Computed values

* amorphous indium gallium zinc oxide with an atomic ratio of In:Ga:Zn = 1:2:1, O atom (bonded to 1 In and 2 Ga at 1.85 to 2.10 Å), defect-free, quenched sample 6: r2SCAN with semicore states (remark: such values missed their lab check; a learned potential made the glass) ¹⁷O C_Q 6.94 MHz
* In-Zn-O in the amorphous phase (In:Zn at. ratio 1:2), O atom (bonded to 2 In and 2 Zn; 3.10 Å from the defect) at an O vacancy (charge 0; the missing O was bonded to 2 In and 2 Zn; nearest metals In at 1.7 Å, Zn at 2.1 Å, Zn at 2.4 Å, In at 2.6 Å and Zn at 3.2 Å): HSE06 on r2SCAN geometries (remark: such values missed their lab check; a learned potential made the glass; it may ionize in a larger cell) ¹⁷O C_Q 1.98 MHz